Q: What does r²SCAN with HSE06 band edges give for Cd vacancy in CdZn4S5 (space group P3m1) (site 1a at 0 0 0.21, in the growth that favours it most) (remark: further charges may be stable)?
A: The formation energy with Fermi level at valence band top (charge +2) is 1.38 eV, the formation energy with Fermi level at valence band top (charge 0) is 1.64 eV, the formation energy with Fermi level at valence band top (charge -1) is 2.07 eV and the formation energy with Fermi level at valence band top (charge -2) is 3.21 eV.